First-principles data

GGA-PBEsol run on Nb3Pd2 (space group I4/mmm) finished: formation energy = -0.3 eV atom⁻¹